Computed values

Si(100)-(2×1), with one H on each dimer atom, carrying the product of MoOCl4 → MoOCl3* + Cl* (opening one of the surface's Si-Si bonds), reaction MoCl3(μ-O)* + H2 → MoHCl2(μ-O)* + HCl, in-plane cell area 1.18 nm² | r2SCAN+rVV10 (remark: the precursor's own reaction is doubtful) | length of the Mo-H bond created by the reaction, measured in the product 1.67 Å
bare Ru(0001), reaction [C6H6N]* + HfCp2Me2 → Me* + [C6H6N]Hf(C5H5)2Me* (HfCp2Me2 = bis(cyclopentadienyl)dimethylhafnium) at a full inhibitor layer of aniline (bound by aniline → C6H6N* + ½ H2; 1.9 per nm²), 1.57 nm² cell | rev-vdW-DF2//r2SCAN+rVV10 (remark: not checked against measurements) | energy of the adsorbed products relative to the separated reactants -1.30 eV
amorphous HfO₂ with 6.7 OH/nm², reaction [C5HF6O2]* + HfCl4 → Cl* + [C5HF6O2]HfCl3* at a full inhibitor layer of hexafluoroacetylacetone (enol) (bound by Hhfac + OH* → C5HO2F6* + H2O; 2.5 per nm²), less one molecule per cell,, in-plane cell area 1.19 nm² | HSE06-D3(BJ)//r2SCAN+rVV10 (remark: not checked against measurements; in the adsorbed product the ligand only bridges to the surface; one patch of a glass that a learned potential made; the reference layer relaxed to a lower form) | energy of the adsorbed products relative to the separated reactants -1.42 eV
rutile SnO₂(110), hydroxylated (terminal OH: 4.7 nm⁻², bridging OH: 4.7 nm⁻²), RuO4 adsorbed, in-plane cell area 1.29 nm² | transition-state theory on ωB97M-V//r2SCAN+rVV10 (remark: not checked against measurements; sensitive to the slab's thickness) | Arrhenius activation energy of molecular desorption at 250 °C 0.33 eV | log10(k_des/s⁻¹) for molecular desorption at 150 °C 11.3 | log10(k_des/s⁻¹) for molecular desorption at 250 °C 12.1 | log10(k_des/s⁻¹) for molecular desorption at 350 °C 12.6 | log10(k_des/s⁻¹) for molecular desorption at 450 °C 12.9
methylated amorphous SiO2 (a model of SiOCH), with 2.8 Si-CH3 and 1.4 OH per nm², carrying the product of O-H* + Mo(C6H6)2 → O-Mo(C6H6)(C6H6·H)*, H2 adsorbed, 1.45 nm² cell, gas at 10 Pa | transition-state theory on HSE06-D3(BJ)//r2SCAN+rVV10 (remark: not checked against measurements; one patch of a glass that a learned potential made; the slab may have a lower form) | common logarithm of the fraction of sites occupied by the intact molecule at equilibrium at 250 °C, disregarding reactions -7.4
clean tungsten (110) surface, reaction Hf(NO3)4 → HfN4O12* (with its ring open) at a full inhibitor layer of butanethiol (bound by BuSH → C4H9S* + ½ H2; 6.1 per nm²), less one molecule per cell,, in-plane cell area 1.48 nm² | r2SCAN+rVV10 (remark: not checked against measurements; other bonds change too; the inhibitors move aside, over an unknown barrier; the reference layer relaxed to a lower form) | energy of the adsorbed products relative to the separated reactants -11.17 eV
bare Cu(111), reaction [C6H6N]* + Si2Cl6 → Cl* + [C6H6N]Si(SiCl3)Cl2 at a full inhibitor layer of aniline (bound by aniline → C6H6N* + ½ H2; 5.4 per nm²), less one molecule per cell,, 1.48 nm² cell, gas at 10 Pa | transition-state theory on optB88-vdW//r2SCAN+rVV10 (remark: not checked against measurements; a higher saddle may lie on the way; a lower path may exist; from a constrained structure, not a true saddle; the separated products may be too high; the top may be a constrained point on the way into the layer; with estimated vibrations) | common logarithm of the net per-site reaction rate in s⁻¹ at 250 °C, competition from other reactions ignored -21.2 | common logarithm of the net per-site reaction rate in s⁻¹ at 400 °C, competition from other reactions ignored -16.5 | common logarithm of the net per-site reaction rate in s⁻¹ at 550 °C, competition from other reactions ignored -13.5
hexagonal La₂O₃(0001) surface with a hydroxyl density of 10.0 OH/nm², reaction Ru(dmbd)(CO)3 → Ru(dmbd)(CO)2* + CO (Ru(dmbd)(CO)3 = tricarbonyl(2,3-dimethylbutadiene)ruthenium), 1.20 nm² supercell, gas pressure 10 Pa | transition-state theory on HSE06-D3(BJ)//r2SCAN+rVV10 (remark: r2SCAN+rVV10 missed its lab check on sticking probabilities; a lower path may exist; the slab has a lower form; the surface has many forms, and lower ones may exist) | activation energy for reaction out of the adsorbed state from the Arrhenius equation at 250 °C 1.55 eV | log10(k/s⁻¹) from the adsorbed state at 250 °C -2.4 | common logarithm of the rate coefficient for the reverse process (per second) at 250 °C 3.2 | log10 of the reactive sticking probability at 250 °C -11.5
pristine (100) surface of TiN, reaction [C6H6N]* + CCTBA → [C6H6N]Co2(CO)5(C6H10)* + CO (CCTBA = dicobalt hexacarbonyl tert-butylacetylene) at a full inhibitor layer of aniline (bound by aniline → C6H6N* + ½ H2; 4.5 per nm²), in-plane cell area 1.78 nm² | optB88-vdW//r2SCAN+rVV10 (remark: not checked against measurements; from a constrained structure, not a true saddle) | apparent activation energy relative to the separated reactants 4.92 eV | activation energy from the adsorbed state 5.73 eV
amorphous TiO2 with 4.1 OH per nm², carrying the product of O-H* + MoCp2H2 → O-MoH(C5H5)2* + H2, H2 adsorbed, 1.46 nm² cell, gas at 10 Pa | transition-state theory on optB88-vdW//r2SCAN+rVV10 (remark: not checked against measurements; one patch of a glass that a learned potential made) | common logarithm of the fraction of sites occupied by the intact molecule at equilibrium at 250 °C, disregarding reactions -6.9
AlN(0001), with NH2 on three in four of the top Al atoms and NH3 on the rest, carrying the product of RuCpEt(CO)2 → Ru(C5H5)Et(CO)* + CO, H2 adsorbed, in-plane cell area 1.00 nm² | r2SCAN+rVV10 (remark: the polar slab has an unscreened field; the precursor's own reaction is doubtful) | adsorption-induced change in cell dipole moment, positive with the positive end outward 0.00 e Å | ZPE correction to the adsorption energy 0.04 eV | adsorption entropy from harmonic vibrational frequencies at 250 °C and 1 bar -63 J/(mol K)
bare cubic TaN(100), distorted, reaction Hf(NMe2)4 → Hf(NMe2)3* + NMe2* (Hf(NMe2)4 = tetrakis(dimethylamido)hafnium) at a full inhibitor layer of ethanol (bound by EtOH → C2H5O* + ½ H2; 7.8 per nm²), less one molecule per cell,, 1.54 nm² cell, gas at 10 Pa | transition-state theory on rev-vdW-DF2//r2SCAN+rVV10 (remark: not checked against measurements; a structure isn't fully relaxed; from a constrained structure, not a true saddle; its electronic state is in doubt; the ideal slab's distortion is peculiar to this cell; the inhibitors move aside, over an unknown barrier; with estimated vibrations) | log10(k/s⁻¹) from the adsorbed state at 250 °C -31.6
clean NiSi(010) (Pnma setting, b the shortest axis), reaction [C4H9S]* + Ru(EtCp)2 → EtCp* + [C4H9S]Ru(EtCp) (Ru(EtCp)2 = bis(ethylcyclopentadienyl)ruthenium) at a full inhibitor layer of butanethiol (bound by BuSH → C4H9S* + H*; 4.4 per nm²), less one molecule per cell,, 1.13 nm² supercell, gas pressure 10 Pa | transition-state theory on optB88-vdW//r2SCAN+rVV10 (remark: not checked against measurements; from a constrained structure, not a true saddle; the reference layer relaxed to a lower form; the slab has a lower form; with estimated vibrations) | common logarithm of the net per-site reaction rate in s⁻¹ at 150 °C, competition from other reactions ignored -33.2 | common logarithm of the net per-site reaction rate in s⁻¹ at 250 °C, competition from other reactions ignored -27.1 | common logarithm of the net per-site reaction rate in s⁻¹ at 350 °C, competition from other reactions ignored -23.0
wurtzite CoO(0001) with 5.7 bridging OH per nm² (a model of cobalt's native oxide), reaction [C2H5O]* + Hf(NMe2)4 → NMe2* + [C2H5O]Hf(NMe2)3 (Hf(NMe2)4 = tetrakis(dimethylamido)hafnium) at a full inhibitor layer of ethanol (bound by EtOH + OH* → C2H5O* + H2O; 5.7 per nm²), 1.40 nm² cell | r2SCAN+rVV10 (remark: an unconfirmed saddle) | Bader charge of the reacting Co atom at the transition state 1.23 e | Bader charge of the reacting O atom at the transition state -1.17 e | Bader charge of the reacting Hf atom at the transition state 2.42 e | Bader charge of the reacting N atom at the transition state -1.24 e
Si₀.₅Ge₀.₅(100) with Si-OH and Ge-H on every dimer, zigzagging between the two sides of the row, tetrakis(dimethylamido)hafnium adsorbed on a full inhibitor layer of (dimethylamino)trimethylsilane (bound by SiMe3(NMe2) + H* → SiC3H9* + C2H7N; 3.3 per nm²), in-plane cell area 1.22 nm² | rev-vdW-DF2//r2SCAN+rVV10 (remark: not checked against measurements; one random arrangement of the alloy) | E_ads of the molecule (negative = bound) -0.51 eV
ZnO(0001) (wurtzite, hydroxylated, bridging OH 5.6/nm²), reaction Ru(EtCp)2 → Ru(EtCp)* + EtCp* (Ru(EtCp)2 = bis(ethylcyclopentadienyl)ruthenium) at a full inhibitor layer of butanethiol (bound by BuSH + OH* → C4H9S* + H2O; 5.5 per nm²), 1.44 nm² supercell, gas pressure 10 Pa | transition-state theory on optB88-vdW//r2SCAN+rVV10 (remark: not checked against measurements; from a constrained structure, not a true saddle; the final products' energy is unknown; the polar slab has an unscreened field; with estimated vibrations) | common logarithm of the net per-site reaction rate in s⁻¹ at 150 °C, competition from other reactions ignored -115.7 | common logarithm of the net per-site reaction rate in s⁻¹ at 250 °C, competition from other reactions ignored -93.7 | common logarithm of the net per-site reaction rate in s⁻¹ at 350 °C, competition from other reactions ignored -78.8
native-oxide model for ruthenium consisting of a disordered RuO₂ layer on Ru(0001) with 3.8 OH per square nanometre, tetrakis(ethylmethylamido)hafnium adsorbed, 1.57 nm² supercell, gas pressure 10 Pa | transition-state theory on rev-vdW-DF2//r2SCAN+rVV10 (remark: not checked against measurements; a lower, reacted state exists; includes a change of the surface's moments; includes a rearrangement of the surface; its electronic state is in doubt; one patch of a glass that a learned potential made) | common logarithm of the fraction of sites occupied by the intact molecule at equilibrium at 250 °C, disregarding reactions -0.2
clean molybdenum (110) surface, reaction [C8H17O3P]H* + MoCl5 → [C8H17O3P]MoCl4* + HCl at a full inhibitor layer of octylphosphonic acid (bound by OctPO3H2 → PC8H18O3* + ½ H2; 5.9 per nm²), 1.54 nm² supercell, gas pressure 10 Pa | transition-state theory on rev-vdW-DF2//r2SCAN+rVV10 (remark: not checked against measurements; from a constrained structure, not a true saddle; with estimated vibrations) | log10 of the reactive sticking probability at 400 °C -58.8
amorphous InGaZnO₄ with 6.9 OH/nm², reaction Ru(tmm)(CO)3 → Ru(tmm)(CO)2* + CO (Ru(tmm)(CO)3 = tricarbonyl(trimethylenemethane)ruthenium) at a full inhibitor layer of aniline (bound by aniline + OH* → C6H6N* + H2O; 4.3 per nm²), in-plane cell area 1.16 nm² | HSE06-D3(BJ)//r2SCAN+rVV10 (remark: not checked against measurements; from a constrained structure, not a true saddle; its electronic state is in doubt; one patch of a glass that a learned potential made; the slab has a lower form) | apparent activation energy relative to the separated reactants 4.45 eV | activation energy from the adsorbed state 5.01 eV | ΔE‡ shift of the TS level by the inhibitor (inhibited − uninhibited, best site on each) 3.73 eV
Cu2O(100) with 5.6 bridging OH per nm² (a model of copper's native oxide), carrying the product of O-H* + CoCp2 → O-Co(C5H5)* + CpH, reaction Co(C5H5)* + H2 → CoH* + CpH, 1.43 nm² supercell, gas pressure 10 Pa | transition-state theory on rev-vdW-DF2//r2SCAN+rVV10 (remark: not checked against measurements; a bond of the adsorbed molecule is much longer than in the gas; a spin crossing wasn't calculated; the precursor's own reaction is doubtful) | activation energy for reaction out of the adsorbed state from the Arrhenius equation at 250 °C 0.55 eV | log10(k/s⁻¹) from the adsorbed state at 250 °C 7.4
amorphous Si₃N₄ surface with 4.3 NH₂ nm⁻² and 4.3 NH nm⁻², reaction [C6H12BO2]* + Ru(tmm)(CO)3 → [C6H12BO2]Ru(tmm)(CO)2* + CO (Ru(tmm)(CO)3 = tricarbonyl(trimethylenemethane)ruthenium) at a full inhibitor layer of pinacolborane (bound by HBpin + H* → BC6H12O2* + H2; 1.7 per nm²), less one molecule per cell,, in-plane cell area 1.16 nm² | HSE06-D3(BJ)//r2SCAN+rVV10 (remark: not checked against measurements; its edge-sharing tetrahedra may be unusually reactive; one patch of a glass that a learned potential made; the slab has a lower form) | apparent activation energy relative to the separated reactants 1.26 eV | activation energy from the adsorbed state 2.13 eV | energy of the adsorbed products relative to the separated reactants 0.94 eV | ΔE_rxn (separated reactants → separated products) 1.12 eV